Relaxed structures from a DFT study of S on N's site next to interstitial H in GaN (P63mc)

They can include metastable forms and reference structures, such as a clean host or a free molecule. Learned potentials proposed many of the starting structures, and made any amorphous part.

A periodic cell (Ga78HN77S), relaxed in HSE06:
157
Lattice="11.1438 -2.7574 5.1846 -1.592 -8.2721 10.3692 6.3679 -5.5148 -10.3692" pbc="T T T"
N 7.958 -6.434 -8.41
Ga 6.358 -7.357 -7.789
N 6.361 -7.355 -5.837
N 9.564 -7.357 -5.84
N 12.74 -7.35 -5.81
N 4.762 -4.6 -5.836
Ga 6.367 -9.192 -5.185
Ga 9.554 -9.187 -5.179
Ga 7.961 -6.46 -5.24
Ga 4.776 -6.434 -5.192
Ga 11.144 -6.434 -5.193
N 7.965 -6.46 -3.284
N 6.344 -3.661 -3.282
N 6.374 -9.18 -3.228
N 9.552 -9.197 -3.228
N 12.737 -9.193 -3.225
N 15.911 -9.195 -3.236
N 4.784 -6.431 -3.231
N 11.139 -6.446 -3.247
N 3.189 -3.682 -3.231
Ga 7.971 -4.588 -2.897
Ga 4.775 -10.079 -2.574
Ga 7.956 -10.114 -2.595
Ga 11.147 -10.114 -2.594
Ga 14.327 -10.117 -2.59
Ga 6.373 -7.351 -2.602
Ga 9.556 -7.361 -2.602
Ga 12.733 -7.354 -2.59
Ga 15.907 -7.358 -2.603
Ga 4.774 -4.597 -2.603
N 11.214 -4.665 -0.7
N 6.361 -12.867 -0.63
N 4.759 -10.111 -0.621
N 7.954 -10.114 -0.637
N 11.16 -10.125 -0.643
N 14.335 -10.119 -0.636
N 6.347 -7.389 -0.641
N 9.569 -7.411 -0.643
N 12.742 -7.369 -0.637
N 3.188 -7.348 -0.643
N 4.729 -4.594 -0.641
S 8.027 -4.555 -0.633
N 3.185 -1.841 -0.615
Ga 4.768 -11.952 0.003
Ga 11.15 -11.953 -0.005
Ga 14.338 -11.96 -0.001
Ga 7.947 -11.947 -0.001
Ga 6.346 -9.226 0.003
Ga 9.573 -9.24 -0.003
Ga 12.747 -9.2 -0.002
Ga 4.772 -6.435 0.009
Ga 11.15 -6.448 -0.008
Ga 14.32 -6.423 -0.004
Ga 3.135 -3.679 0.005
Ga 1.587 -0.917 0.003
Ga 7.964 -6.681 0.091
Ga 6.152 -3.549 0.093
N 11.148 -11.949 1.947
N 9.558 -9.195 1.949
N 1.607 -6.422 1.932
N 9.554 -14.702 1.954
N 4.77 -11.95 1.959
N 7.958 -11.947 1.954
N 14.326 -11.935 1.955
N 3.176 -9.186 1.954
N 6.362 -9.195 1.952
N 12.737 -9.188 1.951
N 7.951 -6.473 1.996
N 4.779 -6.433 1.959
N 11.139 -6.429 1.951
N 3.175 -3.68 1.955
N 6.328 -3.664 1.999
N 9.529 -3.689 2.057
Ga 6.364 -12.867 2.585
Ga 9.558 -12.864 2.579
Ga 12.742 -12.867 2.586
Ga 4.764 -10.109 2.582
Ga 7.96 -10.104 2.579
Ga 11.151 -10.114 2.587
Ga 14.328 -10.104 2.588
Ga 3.18 -7.351 2.593
Ga 6.348 -7.369 2.621
Ga 9.57 -7.362 2.613
Ga 12.733 -7.348 2.581
Ga 1.585 -4.596 2.597
Ga 4.749 -4.604 2.624
Ga 7.941 -4.607 2.597
Ga 11.163 -4.593 2.623
Ga 3.186 -1.84 2.581
Ga 6.372 -1.817 2.617
N 6.368 -12.865 4.548
N 9.567 -12.872 4.525
N 12.738 -12.866 4.539
N 4.774 -10.099 4.529
N 7.963 -10.094 4.525
N 11.147 -10.11 4.537
N 12.713 -7.353 4.535
N 3.203 -7.347 4.545
N 1.602 -4.577 4.548
N 14.319 -15.621 4.572
N 1.601 -10.101 4.555
N 6.366 -7.356 4.56
N 9.551 -7.353 4.554
N 4.773 -4.598 4.565
N 7.944 -4.607 4.554
N 11.143 -4.601 4.572
Ga 4.748 -11.934 5.13
Ga 7.988 -11.932 5.123
Ga 12.733 -14.696 5.198
Ga 11.151 -11.947 5.174
Ga 14.317 -11.942 5.189
Ga 3.183 -9.185 5.184
Ga 6.365 -9.195 5.177
Ga 9.558 -9.19 5.179
Ga 12.737 -9.188 5.173
Ga 1.616 -6.418 5.174
Ga 4.78 -6.436 5.199
Ga 7.958 -6.44 5.195
Ga 11.134 -6.437 5.197
Ga 6.367 -3.677 5.193
Ga 9.54 -3.682 5.178
N 12.727 -14.698 7.146
N 7.995 -11.93 7.066
N 11.15 -11.945 7.119
N 3.194 -9.188 7.14
N 6.362 -9.192 7.123
N 9.56 -9.19 7.122
N 1.59 -6.433 7.134
N 4.777 -6.437 7.146
N 7.961 -6.442 7.146
N 11.139 -6.439 7.144
Ga 9.563 -12.876 7.751
Ga 12.728 -12.859 7.791
Ga 1.619 -10.122 7.797
Ga 4.779 -10.103 7.767
Ga 7.962 -10.099 7.753
Ga 11.16 -10.102 7.754
Ga -0.008 -7.356 7.776
Ga 6.369 -7.358 7.78
Ga 9.552 -7.364 7.791
Ga 3.178 -7.35 7.773
N 4.738 -10.066 9.728
N 11.216 -10.071 9.676
N 7.938 -10.021 9.671
N 9.564 -7.354 9.74
N 3.174 -7.331 9.729
N 6.365 -7.347 9.731
Ga 11.142 -11.908 10.392
Ga 3.157 -9.15 10.373
Ga 6.364 -9.184 10.365
Ga 9.588 -9.216 10.391
Ga 8.357 -11.722 10.527
H 9.655 -10.973 11.132
N 6.371 -9.194 12.323
N 11.197 -11.976 12.376
N 9.554 -9.131 12.375
Ga 7.971 -10.094 12.993

A periodic cell (Ga78HN77S, charge +1, net moment 1 μB), relaxed in HSE06:
157
Lattice="11.1438 -2.7574 5.1846 -1.592 -8.2721 10.3692 6.3679 -5.5148 -10.3692" pbc="T T T"
N 7.941 -6.417 -8.404
Ga 6.358 -7.355 -7.775
N 6.366 -7.355 -5.828
N 9.561 -7.358 -5.836
N 12.733 -7.349 -5.824
N 4.766 -4.6 -5.831
Ga 6.37 -9.183 -5.175
Ga 9.548 -9.188 -5.179
Ga 7.962 -6.455 -5.228
Ga 4.775 -6.439 -5.198
Ga 11.137 -6.431 -5.182
N 12.74 -9.193 -3.257
N 7.961 -6.459 -3.268
N 3.174 -3.668 -3.251
N 6.334 -3.655 -3.275
N 6.367 -9.189 -3.224
N 9.554 -9.192 -3.23
N 15.919 -9.188 -3.211
N 4.781 -6.444 -3.242
N 11.139 -6.433 -3.229
Ga 7.953 -4.591 -2.874
Ga 4.777 -10.11 -2.59
Ga 7.96 -10.105 -2.592
Ga 11.155 -10.11 -2.607
Ga 14.324 -10.114 -2.599
Ga 6.367 -7.356 -2.598
Ga 9.557 -7.359 -2.599
Ga 12.734 -7.361 -2.603
Ga 15.91 -7.351 -2.596
Ga 4.747 -4.606 -2.643
N 11.17 -10.124 -0.654
N 4.653 -4.609 -0.699
N 6.363 -12.863 -0.634
N 4.76 -10.126 -0.638
N 7.954 -10.094 -0.637
N 14.33 -10.113 -0.644
N 3.183 -7.357 -0.639
N 6.342 -7.386 -0.636
N 9.584 -7.397 -0.642
N 12.736 -7.358 -0.648
S 7.908 -4.563 -0.576
N 11.205 -4.6 -0.64
N 3.184 -1.832 -0.636
Ga 4.77 -11.953 0.01
Ga 11.153 -11.952 -0.004
Ga 7.942 -11.925 0.002
Ga 14.326 -11.945 0.001
Ga 6.338 -9.225 0.003
Ga 9.586 -9.243 -0.005
Ga 12.747 -9.195 -0.005
Ga 4.764 -6.43 -0.001
Ga 11.157 -6.442 0.01
Ga 14.322 -6.432 -0.017
Ga 3.087 -3.674 0
Ga 5.996 -3.462 -0.048
Ga 1.597 -0.906 0.017
Ga 7.97 -6.721 0.11
N 5.884 -3.398 1.83
N 9.485 -14.611 1.945
N 11.154 -11.963 1.948
N 3.181 -9.184 1.947
N 9.585 -9.243 1.946
N 12.748 -9.202 1.949
N 3.063 -3.664 1.947
N 14.33 -11.954 1.955
N 4.766 -11.941 1.962
N 7.932 -11.915 1.955
N 6.356 -9.176 1.954
N 8.028 -6.579 2.01
N 1.583 -6.434 1.955
N 4.777 -6.412 1.952
N 11.16 -6.446 1.962
H 6.779 -3.918 2.033
N 9.712 -3.67 2.014
Ga 6.358 -12.854 2.594
Ga 12.743 -12.874 2.59
Ga 9.527 -12.809 2.592
Ga 4.77 -10.101 2.584
Ga 7.953 -10.087 2.586
Ga 11.172 -10.139 2.596
Ga 14.334 -10.118 2.591
Ga 3.176 -7.352 2.586
Ga 9.628 -7.443 2.634
Ga 12.749 -7.37 2.585
Ga 6.355 -7.349 2.629
Ga 1.526 -4.601 2.607
Ga 4.614 -4.596 2.615
Ga 11.261 -4.62 2.637
Ga 3.163 -1.824 2.58
Ga 6.293 -1.7 2.615
Ga 8.236 -4.758 2.679
N 9.559 -12.866 4.542
N 12.737 -12.877 4.543
N 1.621 -10.113 4.531
N 4.783 -10.095 4.534
N 7.967 -10.097 4.537
N 11.149 -10.125 4.548
N 12.69 -7.37 4.534
N 3.186 -7.342 4.538
N 4.771 -4.596 4.545
N 14.325 -15.633 4.572
N 6.368 -12.862 4.56
N 6.364 -7.352 4.566
N 9.558 -7.379 4.571
N 1.587 -4.592 4.556
N 8.019 -4.636 4.607
N 11.169 -4.608 4.576
Ga 4.75 -11.931 5.135
Ga 7.981 -11.93 5.146
Ga 6.389 -3.69 5.149
Ga 12.734 -14.709 5.192
Ga 11.151 -11.957 5.185
Ga 14.321 -11.951 5.18
Ga 3.194 -9.177 5.169
Ga 6.376 -9.192 5.182
Ga 9.564 -9.211 5.201
Ga 12.731 -9.201 5.186
Ga 7.967 -6.47 5.222
Ga 1.597 -6.426 5.187
Ga 4.775 -6.433 5.191
Ga 11.127 -6.445 5.207
Ga 9.583 -3.678 5.22
N 12.729 -14.706 7.138
N 11.147 -11.952 7.138
N 7.984 -11.937 7.105
N 3.189 -9.17 7.118
N 6.384 -9.194 7.135
N 1.588 -6.423 7.137
N 4.777 -6.435 7.138
N 11.102 -6.433 7.15
N 9.556 -9.199 7.151
N 7.949 -6.447 7.163
Ga 4.775 -10.077 7.731
Ga 9.563 -12.87 7.77
Ga 12.74 -12.869 7.767
Ga 1.627 -10.108 7.775
Ga 7.968 -10.11 7.78
Ga 11.146 -10.118 7.783
Ga 6.36 -7.357 7.786
Ga 9.535 -7.36 7.792
Ga 0.006 -7.348 7.782
Ga 3.178 -7.335 7.769
N 7.99 -10.073 9.742
N 11.151 -10.108 9.738
N 4.732 -9.996 9.675
N 6.372 -7.36 9.737
N 3.166 -7.3 9.719
N 9.558 -7.336 9.741
Ga 11.208 -11.945 10.371
Ga 6.368 -9.19 10.375
Ga 9.583 -9.15 10.383
Ga 3.138 -9.105 10.368
Ga 8.219 -11.817 10.484
N 11.201 -11.942 12.322
N 6.362 -9.214 12.328
N 9.552 -9.19 12.334
Ga 7.965 -10.106 13.004

A periodic cell (Ga78HN77S, charge +2), relaxed in HSE06:
157
Lattice="11.1438 -2.7574 5.1846 -1.592 -8.2721 10.3692 6.3679 -5.5148 -10.3692" pbc="T T T"
N 7.96 -6.428 -8.408
Ga 6.361 -7.352 -7.791
N 6.362 -7.357 -5.834
N 9.571 -7.365 -5.841
N 12.735 -7.349 -5.807
N 4.768 -4.599 -5.843
Ga 7.973 -6.461 -5.266
Ga 6.374 -9.202 -5.222
Ga 4.767 -6.431 -5.213
Ga 11.144 -6.43 -5.184
N 6.369 -9.229 -3.255
N 7.966 -6.476 -3.299
N 6.336 -3.666 -3.284
N 9.556 -9.198 -3.228
N 12.737 -9.19 -3.23
N 15.915 -9.191 -3.235
N 4.775 -6.438 -3.241
N 11.14 -6.431 -3.226
N 3.179 -3.677 -3.232
Ga 7.965 -4.597 -2.945
Ga 6.363 -7.403 -2.762
Ga 4.765 -10.117 -2.609
Ga 7.971 -10.121 -2.607
Ga 11.155 -10.119 -2.599
Ga 14.325 -10.112 -2.595
Ga 9.564 -7.366 -2.61
Ga 12.737 -7.355 -2.593
Ga 15.911 -7.354 -2.609
Ga 4.762 -4.595 -2.613
H 6.397 -6.267 -0.973
N 4.766 -10.096 -0.65
N 6.352 -7.254 -0.69
S 7.97 -4.606 -0.657
N 6.364 -12.856 -0.636
N 7.957 -10.085 -0.645
N 11.17 -10.135 -0.646
N 14.328 -10.114 -0.642
N 3.149 -7.361 -0.643
N 9.612 -7.414 -0.645
N 12.745 -7.356 -0.638
N 4.718 -4.607 -0.637
N 11.206 -4.595 -0.638
N 3.176 -1.83 -0.636
Ga 4.769 -11.955 0.005
Ga 11.159 -11.963 -0.003
Ga 7.955 -11.947 0
Ga 14.326 -11.948 -0.006
Ga 6.349 -9.3 0.02
Ga 9.602 -9.25 0.003
Ga 12.745 -9.195 -0.003
Ga 11.179 -6.434 0.012
Ga 14.332 -6.435 -0.006
Ga 3.118 -3.662 0
Ga 1.586 -0.907 0.009
Ga 4.622 -6.412 0.085
Ga 6.121 -3.538 0.112
Ga 8.081 -6.715 0.174
N 9.551 -14.701 1.947
N 11.148 -11.951 1.947
N 3.181 -9.185 1.95
N 6.366 -9.169 1.931
N 3.179 -3.679 1.949
N 4.776 -11.939 1.955
N 7.958 -11.936 1.951
N 14.327 -11.949 1.951
N 9.561 -9.191 1.951
N 12.736 -9.193 1.952
N 7.967 -6.467 2.031
N 1.588 -6.434 1.954
N 4.762 -6.433 1.988
N 11.141 -6.431 1.961
N 6.339 -3.665 2.003
N 9.58 -3.664 2.001
Ga 6.368 -12.86 2.585
Ga 9.557 -12.863 2.581
Ga 12.734 -12.868 2.59
Ga 4.765 -10.102 2.587
Ga 7.968 -10.099 2.586
Ga 11.151 -10.121 2.593
Ga 14.32 -10.115 2.582
Ga 3.158 -7.362 2.618
Ga 6.344 -7.357 2.638
Ga 9.591 -7.375 2.65
Ga 12.736 -7.359 2.59
Ga 1.587 -4.598 2.594
Ga 4.748 -4.592 2.64
Ga 7.962 -4.583 2.595
Ga 11.171 -4.604 2.628
Ga 3.189 -1.838 2.579
Ga 6.363 -1.811 2.625
N 9.564 -12.873 4.529
N 12.734 -12.87 4.542
N 1.622 -10.114 4.544
N 4.785 -10.095 4.53
N 7.959 -10.091 4.528
N 11.13 -10.117 4.543
N 12.708 -7.359 4.543
N 1.602 -4.598 4.544
N 7.958 -4.594 4.539
N 14.324 -15.616 4.562
N 6.372 -12.861 4.553
N 3.184 -7.353 4.559
N 6.362 -7.356 4.566
N 9.552 -7.354 4.576
N 4.776 -4.601 4.57
N 11.146 -4.594 4.566
Ga 4.749 -11.932 5.124
Ga 7.994 -11.928 5.125
Ga 12.729 -14.701 5.195
Ga 11.146 -11.952 5.183
Ga 14.305 -11.952 5.188
Ga 3.197 -9.189 5.19
Ga 6.371 -9.194 5.195
Ga 9.55 -9.194 5.195
Ga 12.698 -9.193 5.188
Ga 1.598 -6.431 5.189
Ga 4.772 -6.438 5.203
Ga 7.955 -6.43 5.191
Ga 11.135 -6.43 5.203
Ga 3.186 -3.679 5.188
Ga 6.369 -3.674 5.191
Ga 9.547 -3.675 5.185
N 12.731 -14.702 7.141
N 7.994 -11.934 7.082
N 11.149 -11.947 7.137
N 3.186 -9.193 7.141
N 6.37 -9.204 7.147
N 9.553 -9.193 7.142
N 1.593 -6.438 7.142
N 4.778 -6.442 7.147
N 7.955 -6.435 7.139
N 11.144 -6.434 7.147
Ga 9.565 -12.866 7.768
Ga 12.737 -12.869 7.776
Ga 1.596 -10.109 7.778
Ga 4.773 -10.109 7.77
Ga 7.967 -10.109 7.772
Ga 11.143 -10.111 7.78
Ga 0.002 -7.352 7.779
Ga 3.186 -7.353 7.774
Ga 6.371 -7.359 7.78
Ga 9.547 -7.351 7.769
N 4.747 -10.074 9.731
N 7.991 -10.072 9.732
N 11.153 -10.107 9.735
N 6.375 -7.368 9.732
N 3.176 -7.326 9.727
N 9.554 -7.338 9.721
Ga 11.207 -11.943 10.373
Ga 6.371 -9.193 10.381
Ga 3.155 -9.146 10.367
Ga 9.583 -9.15 10.369
Ga 8.22 -11.806 10.478
N 11.15 -11.948 12.327
N 6.368 -9.198 12.33
N 9.553 -9.193 12.324
Ga 7.961 -10.087 12.992

A periodic cell (Ga78HN77S, charge +1, net moment 1 μB), relaxed in HSE06:
157
Lattice="11.1438 -2.7574 5.1846 -1.592 -8.2721 10.3692 6.3679 -5.5148 -10.3692" pbc="T T T"
N 7.96 -6.427 -8.41
Ga 6.361 -7.351 -7.793
N 6.361 -7.357 -5.836
N 9.571 -7.365 -5.843
N 12.734 -7.349 -5.808
N 4.768 -4.599 -5.844
Ga 7.973 -6.461 -5.267
Ga 6.373 -9.201 -5.223
Ga 4.766 -6.431 -5.215
Ga 11.143 -6.43 -5.185
N 6.369 -9.229 -3.258
N 7.967 -6.476 -3.301
N 6.337 -3.666 -3.284
N 9.556 -9.198 -3.231
N 12.736 -9.189 -3.231
N 15.915 -9.191 -3.236
N 4.773 -6.437 -3.245
N 11.14 -6.43 -3.228
N 3.179 -3.676 -3.234
Ga 7.965 -4.598 -2.944
Ga 6.362 -7.402 -2.762
Ga 4.766 -10.116 -2.609
Ga 7.971 -10.121 -2.609
Ga 11.154 -10.118 -2.599
Ga 14.325 -10.112 -2.597
Ga 9.564 -7.366 -2.612
Ga 12.737 -7.354 -2.594
Ga 15.911 -7.354 -2.61
Ga 4.761 -4.596 -2.614
H 6.395 -6.256 -0.983
N 4.766 -10.095 -0.651
N 6.347 -7.244 -0.698
S 7.972 -4.609 -0.654
N 6.363 -12.857 -0.637
N 7.958 -10.088 -0.648
N 11.169 -10.135 -0.647
N 14.327 -10.114 -0.645
N 3.146 -7.362 -0.645
N 9.613 -7.414 -0.648
N 12.745 -7.357 -0.64
N 4.715 -4.606 -0.638
N 11.207 -4.595 -0.639
N 3.174 -1.83 -0.637
Ga 4.768 -11.954 0.004
Ga 11.158 -11.962 -0.004
Ga 7.956 -11.948 -0.002
Ga 14.326 -11.948 -0.007
Ga 6.352 -9.299 0.02
Ga 9.599 -9.249 0.003
Ga 12.745 -9.195 -0.004
Ga 11.179 -6.434 0.011
Ga 14.332 -6.435 -0.007
Ga 3.118 -3.662 -0.001
Ga 1.585 -0.907 0.007
Ga 4.622 -6.413 0.082
Ga 6.119 -3.538 0.11
Ga 8.076 -6.726 0.173
N 9.552 -14.7 1.946
N 11.149 -11.951 1.946
N 7.959 -11.936 1.95
N 14.327 -11.949 1.949
N 3.181 -9.185 1.949
N 6.366 -9.169 1.932
N 3.178 -3.678 1.949
N 4.775 -11.938 1.954
N 9.561 -9.191 1.951
N 12.735 -9.192 1.95
N 7.968 -6.466 2.032
N 1.588 -6.433 1.953
N 4.761 -6.432 1.987
N 11.142 -6.431 1.96
N 6.339 -3.664 2.003
N 9.58 -3.663 2.001
Ga 6.368 -12.859 2.584
Ga 9.557 -12.863 2.58
Ga 12.735 -12.868 2.589
Ga 4.765 -10.102 2.586
Ga 7.968 -10.099 2.585
Ga 11.151 -10.12 2.592
Ga 14.32 -10.114 2.581
Ga 3.159 -7.361 2.617
Ga 6.343 -7.357 2.636
Ga 9.59 -7.374 2.648
Ga 12.736 -7.358 2.589
Ga 1.587 -4.597 2.592
Ga 4.748 -4.592 2.638
Ga 7.962 -4.583 2.595
Ga 11.171 -4.603 2.627
Ga 3.189 -1.837 2.578
Ga 6.363 -1.811 2.623
N 9.564 -12.873 4.528
N 12.733 -12.871 4.541
N 1.621 -10.114 4.543
N 4.783 -10.095 4.53
N 7.959 -10.092 4.528
N 11.129 -10.117 4.542
N 12.707 -7.359 4.542
N 1.601 -4.598 4.542
N 7.957 -4.594 4.54
N 14.323 -15.616 4.562
N 6.372 -12.862 4.551
N 3.184 -7.353 4.558
N 6.361 -7.357 4.566
N 9.551 -7.355 4.575
N 4.775 -4.601 4.569
N 11.145 -4.594 4.565
Ga 4.749 -11.933 5.124
Ga 7.993 -11.929 5.125
Ga 12.729 -14.701 5.194
Ga 11.145 -11.952 5.182
Ga 14.305 -11.952 5.187
Ga 3.196 -9.189 5.189
Ga 6.37 -9.195 5.193
Ga 9.55 -9.194 5.194
Ga 12.697 -9.193 5.187
Ga 1.598 -6.431 5.188
Ga 4.772 -6.438 5.202
Ga 7.954 -6.43 5.19
Ga 11.134 -6.43 5.201
Ga 3.186 -3.679 5.186
Ga 6.369 -3.674 5.19
Ga 9.546 -3.675 5.185
N 12.731 -14.702 7.139
N 7.994 -11.933 7.082
N 11.149 -11.947 7.136
N 3.186 -9.192 7.141
N 6.37 -9.203 7.146
N 9.553 -9.193 7.141
N 1.593 -6.438 7.14
N 4.779 -6.442 7.146
N 7.955 -6.435 7.138
N 11.143 -6.434 7.145
Ga 9.565 -12.866 7.767
Ga 12.737 -12.869 7.775
Ga 1.596 -10.109 7.777
Ga 4.772 -10.109 7.769
Ga 7.967 -10.108 7.771
Ga 11.142 -10.111 7.779
Ga 0.002 -7.352 7.777
Ga 3.185 -7.353 7.774
Ga 6.37 -7.359 7.779
Ga 9.547 -7.351 7.767
N 4.748 -10.075 9.73
N 7.99 -10.07 9.731
N 11.152 -10.107 9.734
N 6.374 -7.367 9.731
N 3.177 -7.329 9.726
N 9.554 -7.338 9.719
Ga 11.206 -11.942 10.373
Ga 6.371 -9.193 10.38
Ga 3.156 -9.148 10.366
Ga 9.583 -9.15 10.368
Ga 8.222 -11.804 10.477
N 11.15 -11.947 12.326
N 6.368 -9.197 12.329
N 9.553 -9.192 12.323
Ga 7.962 -10.086 12.991

A periodic cell (Ga78HN77S, charge +2), relaxed in HSE06:
157
Lattice="11.1438 -2.7574 5.1846 -1.592 -8.2721 10.3692 6.3679 -5.5148 -10.3692" pbc="T T T"
N 7.949 -6.423 -8.406
Ga 6.361 -7.352 -7.772
N 6.361 -7.35 -5.829
N 9.56 -7.357 -5.835
N 12.735 -7.352 -5.821
N 4.76 -4.596 -5.83
Ga 6.369 -9.178 -5.178
Ga 9.542 -9.186 -5.175
Ga 7.959 -6.456 -5.231
Ga 4.772 -6.433 -5.194
Ga 11.136 -6.429 -5.182
N 7.957 -6.457 -3.271
N 6.327 -3.649 -3.277
N 6.365 -9.185 -3.226
N 9.552 -9.188 -3.227
N 12.738 -9.19 -3.249
N 15.916 -9.185 -3.209
N 4.774 -6.436 -3.237
N 11.137 -6.429 -3.227
N 3.163 -3.663 -3.247
Ga 7.951 -4.586 -2.912
Ga 4.774 -10.102 -2.591
Ga 7.956 -10.102 -2.592
Ga 11.148 -10.109 -2.6
Ga 14.32 -10.106 -2.585
Ga 6.361 -7.352 -2.602
Ga 9.552 -7.355 -2.601
Ga 12.731 -7.354 -2.597
Ga 15.908 -7.343 -2.591
Ga 4.742 -4.599 -2.642
N 4.657 -4.601 -0.686
N 6.359 -12.86 -0.634
N 4.756 -10.12 -0.64
N 7.95 -10.097 -0.636
N 11.163 -10.121 -0.65
N 14.325 -10.106 -0.638
N 3.175 -7.351 -0.641
N 6.337 -7.383 -0.634
N 9.574 -7.391 -0.636
N 12.728 -7.352 -0.643
S 7.914 -4.56 -0.611
N 11.198 -4.592 -0.637
N 3.174 -1.828 -0.639
Ga 6.008 -3.467 -0.051
Ga 4.772 -11.944 0.014
Ga 7.942 -11.928 0.003
Ga 11.149 -11.949 -0.005
Ga 14.325 -11.939 0.003
Ga 6.336 -9.225 0
Ga 9.577 -9.241 -0.012
Ga 12.739 -9.19 -0.002
Ga 4.754 -6.432 -0.002
Ga 11.151 -6.436 0.005
Ga 14.317 -6.428 -0.015
Ga 3.084 -3.669 -0.007
Ga 1.591 -0.901 0.015
Ga 7.959 -6.704 0.089
H 6.871 -4.208 1.826
N 9.534 -14.687 1.945
N 11.146 -11.961 1.947
N 3.18 -9.184 1.945
N 9.563 -9.224 1.943
N 3.117 -3.666 1.944
N 6.101 -3.557 1.88
N 4.769 -11.941 1.964
N 7.947 -11.94 1.957
N 14.325 -11.949 1.955
N 6.365 -9.176 1.952
N 12.734 -9.195 1.951
N 7.983 -6.489 2.007
N 1.584 -6.427 1.951
N 4.773 -6.422 1.952
N 11.137 -6.43 1.962
N 9.642 -3.658 2.008
Ga 6.359 -12.858 2.596
Ga 9.543 -12.851 2.586
Ga 12.738 -12.864 2.591
Ga 4.768 -10.098 2.584
Ga 7.952 -10.105 2.586
Ga 11.158 -10.133 2.594
Ga 14.325 -10.112 2.59
Ga 3.167 -7.354 2.587
Ga 6.333 -7.36 2.636
Ga 9.613 -7.44 2.626
Ga 12.737 -7.364 2.585
Ga 1.547 -4.595 2.601
Ga 4.64 -4.619 2.625
Ga 11.264 -4.605 2.629
Ga 3.17 -1.83 2.586
Ga 6.353 -1.757 2.62
Ga 8.405 -4.826 2.788
N 9.56 -12.871 4.535
N 12.732 -12.871 4.542
N 1.616 -10.108 4.532
N 4.779 -10.09 4.533
N 7.963 -10.094 4.534
N 11.139 -10.116 4.544
N 12.684 -7.361 4.534
N 3.181 -7.34 4.538
N 14.321 -15.622 4.572
N 6.365 -12.86 4.562
N 9.541 -7.358 4.561
N 6.358 -7.349 4.568
N 1.587 -4.586 4.55
N 4.768 -4.596 4.55
N 7.99 -4.612 4.59
N 11.147 -4.596 4.565
Ga 4.744 -11.927 5.13
Ga 7.984 -11.93 5.137
Ga 12.73 -14.697 5.199
Ga 11.146 -11.95 5.183
Ga 14.317 -11.946 5.179
Ga 3.19 -9.175 5.171
Ga 6.37 -9.195 5.185
Ga 9.556 -9.202 5.197
Ga 12.724 -9.196 5.183
Ga 7.947 -6.474 5.237
Ga 1.595 -6.421 5.184
Ga 4.764 -6.434 5.199
Ga 11.122 -6.437 5.204
Ga 6.358 -3.673 5.172
Ga 9.581 -3.65 5.239
N 12.726 -14.702 7.141
N 7.984 -11.93 7.097
N 11.144 -11.944 7.136
N 3.182 -9.168 7.122
N 6.377 -9.189 7.138
N 9.552 -9.187 7.145
N 1.588 -6.419 7.136
N 4.774 -6.432 7.143
N 11.117 -6.428 7.144
N 7.95 -6.435 7.162
Ga 4.77 -10.076 7.733
Ga 9.561 -12.864 7.766
Ga 12.736 -12.863 7.767
Ga 1.617 -10.103 7.772
Ga 7.966 -10.103 7.773
Ga 11.143 -10.108 7.777
Ga 6.358 -7.352 7.788
Ga 9.543 -7.351 7.791
Ga 0.008 -7.335 7.783
Ga 3.175 -7.333 7.771
N 7.988 -10.065 9.739
N 11.148 -10.1 9.732
N 4.731 -10.004 9.689
N 6.37 -7.355 9.737
N 3.165 -7.306 9.723
N 9.556 -7.328 9.737
Ga 11.206 -11.935 10.36
Ga 6.369 -9.18 10.373
Ga 3.135 -9.11 10.364
Ga 9.583 -9.142 10.377
Ga 8.206 -11.809 10.46
N 11.182 -11.929 12.316
N 6.372 -9.207 12.325
N 9.552 -9.187 12.329
Ga 7.97 -10.073 13.008
